DFT results

According to DFT-r2SCAN, the 12 non-hydroxyl O atoms (those within 4 Å of the defect) at interstitial H (charge -1; as a hydroxyl; nearest metals Ga at 2.4 Å, In at 2.7 Å, Ga at 2.7 Å, In at 2.9 Å and Ga at 3.2 Å) in amorphous InGaZnO4 (cooled at 3 K/ps) (remark: not checked against measurements; a learned potential made the glass; it may ionize in a larger cell; metals trap two of the electrons, and in HSE06 such forms are almost never as stable as charge +1; without the cell's charged background, about 0.2 eV higher per unit of positive charge) has a mean initial-state O 1s binding-energy shift (relative to the same atoms without the defect) of -0.03 eV.